First-principles data

1. RbBiSiS4 (P21/c), n-type conduction: HSE06 with spin–orbit coupling (PF/τ)_max (300 K) 4.7 ×10¹⁰ W/(m K² s), (PF/τ)_max (600 K) 9.2 ×10¹⁰ W/(m K² s), (PF/τ)_max (900 K) 12 ×10¹⁰ W/(m K² s)
2. Sr2Hf3O8 (C2/m): r2SCAN wavenumber shift per unit pressure of the highest-lying mode 4.8 cm-1/GPa, Gruneisen parameter of the highest phonon mode 0.83, lowest mode Grüneisen parameter γi, excluding modes below 50 cm-1 -0.1, elastic bulk modulus 115 GPa